Simulation summary

MgSc2Te4 (space group #227), for T = 300 K by r2SCAN+rVV10 => cubic-to-harmonic force ratio in percent at classical thermal displacements 21, percent of heat-carrying phonon scattering due to four-phonon processes 11, percent of lattice heat conduction due to interband phonon tunneling 4
orthorhombic LaGaO3 (space group #62), for T = 600 K by r2SCAN meta-GGA => cubic-to-harmonic force ratio in percent at classical thermal displacements 20, percent of heat-carrying phonon scattering due to four-phonon processes 15, percent of lattice heat conduction due to interband phonon tunneling 29
BiIn2GaS6 (space group #11), for T = 300 K by r2SCAN+rVV10 => cubic-to-harmonic force ratio in percent at classical thermal displacements 18, percent of heat-carrying phonon scattering due to four-phonon processes 7, percent of lattice heat conduction due to interband phonon tunneling 10
defect chalcopyrite HgAl2Se4 (space group I-4), at 300 K by r2SCAN meta-GGA => cubic-to-harmonic force ratio in percent at classical thermal displacements 19, percent of heat-carrying phonon scattering due to four-phonon processes 15, percent of lattice heat conduction due to interband phonon tunneling 3
Ce3AgSiS7 (space group #173), for T = 300 K by r2SCAN meta-GGA => cubic-to-harmonic force ratio in percent at classical thermal displacements 18, percent of heat-carrying phonon scattering due to four-phonon processes 9, percent of lattice heat conduction due to interband phonon tunneling 12
NiNb2O6 (space group #150), for T = 300 K by r2SCAN+U => cubic-to-harmonic force ratio in percent at classical thermal displacements 15, percent of heat-carrying phonon scattering due to four-phonon processes 8, percent of lattice heat conduction due to interband phonon tunneling 20
Sr3Ga3SbSi2O14 (space group #150), for T = 300 K by r2SCAN meta-GGA => cubic-to-harmonic force ratio in percent at classical thermal displacements 15, percent of heat-carrying phonon scattering due to four-phonon processes 16, percent of lattice heat conduction due to interband phonon tunneling 24
monoclinic KYW2O8, for T = 300 K by r2SCAN meta-GGA => cubic-to-harmonic force ratio in percent at classical thermal displacements 14, percent of heat-carrying phonon scattering due to four-phonon processes 9, percent of lattice heat conduction due to interband phonon tunneling 14
Ba6IrP2Br3 (space group #12), for T = 600 K by r2SCAN+rVV10 => cubic-to-harmonic force ratio in percent at classical thermal displacements 28, percent of heat-carrying phonon scattering due to four-phonon processes 20, percent of lattice heat conduction due to interband phonon tunneling 22
CuF3 (space group #167), for T = 300 K by r2SCAN meta-GGA => cubic-to-harmonic force ratio in percent at classical thermal displacements 19, percent of heat-carrying phonon scattering due to four-phonon processes 6, percent of lattice heat conduction due to interband phonon tunneling 3
CrMoSe2S2 (space group P-6m2), at 600 K by r2SCAN+rVV10 => cubic-to-harmonic force ratio in percent at classical thermal displacements 19, percent of heat-carrying phonon scattering due to four-phonon processes 6, percent of lattice heat conduction due to interband phonon tunneling 0.00
ordered Cu3Ta0.5Nb0.5Te4 (space group #115), for T = 300 K by r2SCAN+rVV10 => cubic-to-harmonic force ratio in percent at classical thermal displacements 19, percent of heat-carrying phonon scattering due to four-phonon processes 8, percent of lattice heat conduction due to interband phonon tunneling 1